{"formula": "ZrB12 on 4H-SiC(000-1)", "xc": "r²SCAN with HSE06 band edges", "remark": "this method failed its lab check", "n-type Schottky barrier height [eV]": 1.70, "p-type Schottky barrier height [eV]": 1.43}
{"formula": "substitutional P on the Si site at the C49-TiSi2(010)/Si(001) interface", "case": "1.69×10¹⁴ per cm²", "xc": "r2SCAN meta-GGA", "remark": "an idealized interface; this method failed its lab check", "electron Schottky barrier height [eV]": 0.46, "p-type Schottky barrier height [eV]": 0.32}
{"formula": "Co2MnSn(100) [Fm-3m] on top of ZrSi(010) [Cmcm]", "xc": "r²SCAN+rVV10", "work of interfacial separation [J/m2]": 3.78, "closest atomic contact across the interface [angstrom]": 2.14, "CPD [eV]": -0.24}
{"formula": "interface between a-Ge0.7Hf0.3O1.71N0.19 and InP", "xc": "r²SCAN with hybrid band edges", "remark": "a learned potential made the glass; this method failed its lab check", "barrier height for electrons going from InP to Ge0.7Hf0.3O1.71N0.19 [eV]": 1.763, "barrier height for holes going from InP to Ge0.7Hf0.3O1.71N0.19 [eV]": 2.338}
{"formula": "TiB2 on N-terminated diamond(001)", "xc": "r²SCAN with HSE06 band edges", "remark": "this method failed its lab check", "n-type Schottky barrier height [eV]": 3.45, "p-type Schottky barrier height [eV]": 1.84}
{"formula": "I-42d CuGaSe2(110) on P-4m2 InGaP2(112) [zincblende (110)], fit 2", "xc": "r²SCAN+rVV10", "work of separation (WoS) [J/m2]": 1.46, "minimum atom–atom separation across the interface [angstrom]": 2.21, "interface dipole [eV]": 0.14}
{"formula": "Ir2Si on Si(110), with Hf segregated at the interface", "xc": "r²SCAN with HSE06 band edges", "remark": "this method failed its lab check", "n-type Schottky barrier height [eV]": 0.77, "p-type Schottky barrier height [eV]": 0.35}
{"formula": "ZrSi2(001) [Cmcm] contact to MgBe2N2(10-11) [P-3m1]", "xc": "r²SCAN+rVV10 with HSE06 band edges", "remark": "this method failed a lab check: a barrier's change between two metals on one substrate", "n-type Schottky barrier height [eV]": 4.14, "p-type Schottky barrier height [eV]": 1.29}